When Zn_{In} (site 2 of 3) in In3Al2N3P2 (Cm) (site fraction 1/9) is calculated with HSE06 hybrid DFT, the theoretical energy gap between occupied and unoccupied states is 0.000 eV.

When neutral Al_{i} in In2Ga3Al2Sb7 (Imm2) (28-atom simulation cell) is calculated with DFT-LDA, the theoretical energy gap between occupied and unoccupied states is 0.000 eV.

When a neutral Si vacancy (site 2 of 7) in SnGe2Si7 (P1) (30-atom cell) is calculated with HSE06 hybrid DFT (remark: doubtful: the moment doesn't fit the electron count, so bands are partly filled on this k-mesh), the theoretical energy gap between occupied and unoccupied states is 0.000 eV, the net spin magnetic moment per cell is 1 μB and the highest spin moment of any atom is 0.195 μB.

When Si_{N} in cubic antiperovskite Sr3NBi (site fraction 1/7) is calculated with HSE06 hybrid DFT, the theoretical energy gap between occupied and unoccupied states is 0.000 eV.